{"formula": "In3GaSb2N2", "sg": "Pm", "xc": "DFT-r2SCAN", "remark": "doubtful: it includes the strain energy of another functional's geometry", "energy of mixing ΔE_mix (reference states: In3GaN4 and In3GaSb4, both in space group Pm) [meV/atom]": 218.6}
{"formula": "Rh2O3(II)-type In2O3", "case": "(010) surface plane, 11.2 Å slab", "xc": "DFT-PBE", "calculated energy band gap [eV]": 0.23, "experiment": "bulk In2O3 (cubic bixbyite, Ia-3): optical gap 3.75 eV"}
{"formula": "Mg2Co3Ni3C2", "sg": "P-4m2", "case": "neutral Co-on-Mg antisite (next to 4 Co and 8 Ni), 40-atom cell", "xc": "DFT-PBEsol", "average outward breathing displacement of the defect's nearest neighbours [Å]": -0.100, "maximum host-atom displacement [Å]": 0.173}
{"formula": "ordered InTe0.5Se0.5", "sg": "Cm", "case": "freestanding sheet, 2-layer stack", "xc": "PET-OMat-S+D3(BJ) (machine-learned potential)", "cleaving energy [J/m²]": 0.31}
{"formula": "Ge3Si11", "sg": "R3m", "case": "neutral Si monovacancy (site 7 of 11), 42-atom supercell, Ge-rich conditions", "xc": "DFT-PBEsol", "defect formation energy [eV]": 2.44}
{"formula": "ordered Mg0.25Cd0.75S", "sg": "P21/m", "xc": "DFT-PBEsol", "length of lattice vector a [Å]": 6.561, "length of lattice vector b [Å]": 3.788, "c-axis lattice parameter [Å]": 12.55}
{"formula": "Ba2N", "sg": "R-3m", "case": "(11-20) surface plane, 10.1 Å slab", "xc": "DFT-PBE", "mean nearest-neighbour (NN) spacing [Å]": 2.537, "separation of the film's two opposite outermost atomic planes [Å]": 8.359, "separation of the closest pair of atoms [Å]": 2.467}
{"formula": "Fe2AlO4 spinel", "sg": "Fd-3m", "xc": "SevenNet-l3i5 (machine-learned potential)", "average volume per atom [Å³/atom]": 10.5}
{"formula": "SnSSe", "sg": "P21/m", "xc": "PBE+D3(BJ)", "length of lattice vector a [Å]": 5.926, "length of lattice vector b [Å]": 3.758, "c-axis lattice parameter [Å]": 6.493}
{"formula": "ordered GaTe0.5Se0.5", "sg": "P3m1", "case": "Zn replacing Ga (site 7 of 8), dopant: Zn, 3.12%", "xc": "PBE+D3(BJ)", "length of lattice vector a [Å]": 3.941, "c-axis lattice parameter [Å]": 32.13, "mean dopant–neighbour distance over the 4 closest atoms [Å]": 2.561, "relative change in volume per atom [%]": -0.727}
{"formula": "B2 MgAu", "sg": "Pm-3m", "case": "(110) surface plane, 9.2 Å slab", "xc": "DFT-PBE", "remark": "doubtful: it includes the strain energy of another functional's geometry", "γ_surf [J/m²]": 0.79}
{"formula": "WMo2", "sg": "Fmmm", "case": "(010) surface plane, 8.9 Å slab", "xc": "DFT-PBEsol", "work function [eV]": 4.81}
{"formula": "beta-Sn", "sg": "I41/amd", "case": "(100) surface, 8.9 Å film", "xc": "DFT-PBEsol", "work function [eV]": 4.21, "experiment": "work function 4.4 eV ((100) face)"}
{"formula": "SrFe2As2", "case": "film with its surfaces parallel to the (101) planes, approximately 8 Å thick, with Bi on the outermost As sites", "xc": "DFT-PBE", "D(E) averaged from about 0.2 eV below to about 0.2 eV above E_F [states/eV per atom]": 0.806, "spin polarization P close to the Fermi level [%]": -1.46, "maximum spin magnetic moment on a single atom [Bohr magnetons]": 2.250}
{"formula": "SnGeSi4", "sg": "Imm2", "case": "(010) surface plane, hydrogen-terminated film, 12.0 Å thick", "xc": "HSE06@PBE", "ionization potential [eV]": 4.40}
{"formula": "Al2CS", "sg": "R3m", "case": "(11-20) surface plane, 6.9 Å slab", "xc": "DFT-PBE", "γ_surf [J/m²]": 1.17}
{"formula": "Al5GaN6", "sg": "P31m", "case": "neutral N interstitial, 36-atom cell", "xc": "DFT-PBEsol", "net spin magnetisation per cell [Bohr magnetons]": 1, "maximum spin magnetic moment on a single atom [Bohr magnetons]": 0.397}
{"formula": "β-HfNI", "case": "freestanding sheet, 2-layer stack", "xc": "HSE03", "ionization potential [eV]": 5.40}
{"formula": "ordered Sn0.125Si0.375Ge0.5", "sg": "P-4m2", "case": "neutral interstitial Si, 32-site supercell, all Δμ = 0 relative to the elemental phases", "xc": "PET-OMat-S (machine-learned potential)", "defect formation energy [eV]": 2.96}
{"formula": "Ti3SnS8", "case": "Nb replacing Ti in a sheet, substituted fraction x = 1/9", "xc": "DFT-PBE", "remark": "doubtful", "substitutional energy [eV]": 0.76}
{"formula": "TaWS4", "sg": "P-6m2", "case": "Nb replacing W, substituted fraction x = 1/4", "xc": "PBE+D3(BJ)", "length of lattice vector a [Å]": 3.250, "c-axis lattice parameter [Å]": 12.00, "mean dopant–neighbour distance over the 6 closest atoms [Å]": 2.456, "relative change in volume per atom [%]": 1.099}
{"formula": "InAlO3", "sg": "R3m", "case": "(11-20) surface plane, 11.4 Å slab", "xc": "DFT-PBEsol", "calculated energy band gap [eV]": 1.68}
{"formula": "YMn6Sn2Ge4", "sg": "P-6m2", "xc": "DFT-PBE", "average volume per atom [Å³/atom]": 15.7}
{"formula": "Hg7S2Te5", "sg": "Cm", "xc": "SCAN", "remark": "doubtful: it includes the strain energy of another functional's geometry", "formation energy per atom [eV/atom]": -0.15}
{"formula": "MnFeTe2", "sg": "P-3m1", "case": "(11-20) surface plane, 8.3 Å slab", "xc": "DFT-PBE", "work function [eV]": 4.46}
{"formula": "2H-WSe2", "sg": "P63/mmc", "case": "neutral Se monovacancy, 24-atom supercell, W-rich conditions", "xc": "DFT-PBEsol", "remark": "doubtful: it includes the strain energy of another functional's geometry", "defect formation energy [eV]": 2.23}
{"formula": "ZrTiNbN3", "sg": "Imm2", "case": "(010) surface plane, 8.9 Å slab", "xc": "DFT-PBE", "mean nearest-neighbour (NN) spacing [Å]": 2.144, "separation of the film's two opposite outermost atomic planes [Å]": 6.844, "separation of the closest pair of atoms [Å]": 2.087}
{"formula": "IrCuAl2", "sg": "Cmme", "case": "(110) surface, 4.3 Å film", "xc": "DFT-PBE", "work function [eV]": 4.68}
{"formula": "ordered Ta0.5Nb2.5CN2", "sg": "Cm", "xc": "DFT-PBEsol", "remark": "doubtful: it includes the strain energy of another functional's geometry", "formation energy per atom [eV/atom]": -1.14}
{"formula": "W2NbS4Se2", "sg": "Cm", "xc": "PBE+D3(BJ)", "average interlayer spacing [Å]": 6.053}
{"formula": "Ti2Mo3", "case": "film with its surfaces parallel to the (100) planes, thickness ≈ 13 Å, indexed as {211} in the underlying cubic cell, Ta substituted for the outermost Ti", "xc": "DFT-PBEsol", "mean nearest-neighbour (NN) spacing [Å]": 2.623, "vertical distance between the top and bottom atoms [Å]": 11.21, "separation between a replacement atom and the closest atom in the rest of the thin film [Å]": 2.558}
{"formula": "WMoN", "sg": "P2/m", "case": "(110) surface, 9.9 Å film", "xc": "DFT-r2SCAN", "calculated energy band gap [eV]": 0.00}